DFT results

RPBE on r2SCAN geometries gives substitutional Be on the Mo site in amorphous MoN (mean value over the sites sampled) (remark: not checked against measurements; a learned potential made the glass; some hops differ from the host atom's; only 1 site gave a value; sites were chosen for an easy hop of the host's atom) a dopant–vacancy pair binding energy, adjacent Mo vacancy, positive if attractive of 0.46 eV and an activation energy of the vacancy hop relative to that of Mo itself (difference in barriers minus vacancy binding) of -0.81 eV.